Simulation summary

mercury sulfide (HgS) (P3m1) / HSE / calculated bandgap 0.41 eV [observed: HgS (P3121): band gap 2.0 eV (red form)]
rubidium thallium zinc phosphide (RbTlZn₂P₂) (P3̄m1) / GGA-PBEsol / calculated bandgap 0.48 eV
Co4Ni3Ir (P2/m) / vdW-DF2 / calculated bandgap 0.00 eV
C₂H₆N₁₀S₂ (P1̄), at 3 gigapascals / DD-PBE0 / calculated bandgap 3.89 eV
BaAg₂SiTe₃Se (Cmm2) / DD-RSH-CAM / calculated bandgap 1.29 eV
yttrium tungsten copper oxide (YW₄Cu₃O₁₂) (Im3̄), using the YCr₄Cu₃O₁₂ cell parameters / GGA-PBEsol / calculated bandgap 0.00 eV
intermetallic CaZnGa₃ (I4̄m2) / HSE / calculated bandgap 0.00 eV
ordered InTe₀.₅Se₀.₅, 2D slab / rSCAN / calculated bandgap 1.54 eV
yttrium indium hafnium oxide (YInHf₂O₇) (Imma), using the YInIr₂O₇ cell parameters / HISS / calculated bandgap 3.92 eV
intermetallic Sc₃Fe₂Ru₆Ni (R3̄m) / EV93 / calculated bandgap 0.00 eV
Fe₂BiSbO₈ (Immm) / HSE / calculated bandgap 2.06 eV
sodium gallium chromium oxide (NaGaCr₂O₈) (C2/m) / r2SCAN0 / calculated bandgap 4.52 eV
Ti₂VCN₂ (I4mm), at 8 gigapascals / HSE / calculated bandgap 0.00 eV
intermetallic Ta₃Cu₂ (I4/mmm) / GGA-PBEsol / calculated bandgap 0.00 eV
Ti3WCo2Ge3 (Amm2) / HSE / calculated bandgap 0.00 eV
C₅₄H₅₈Ge₂ (P1̄) / LDA / calculated bandgap 0.72 eV
intermetallic MnRh₂Pb₄ (P4/mmm) / HSE (remark: not the ground state) / calculated bandgap 0.00 eV
Sr2ZnO3 (P-3m1) / DD-r2SCANH / calculated bandgap 4.95 eV
Sr2Pd3ZnGe4 (P-4m2), -0.5% uniaxial strain along [001] / WC / calculated bandgap 0.00 eV
indium gallium aluminum arsenide (In₃GaAl₂As₆) (C222) / AM05 / calculated bandgap 0.52 eV
barium scandium oxide (Ba₃Sc₄O₉) (R3̄), ε_biax = -2% in the (0001) plane / HSE (remark: doubtful: the cell's symmetry or starting geometry may have kept it from a lower structure) / calculated bandgap 5.02 eV
La₂Co₂PbGe₃Si₂ (C2) / SOGGA11 / calculated bandgap 0.00 eV
ordered Sr₀.₅Ca₀.₅AgAs₀.₅P₀.₅ (P3̄m1), ε_biax = +1.5% in the (0001) plane / HSE / calculated bandgap 0.51 eV
Hg₃HfSe₂Br₆ (P2₁/c), sheared by +2.25% between the [100] and [010] axes / AM05 / calculated bandgap 2.08 eV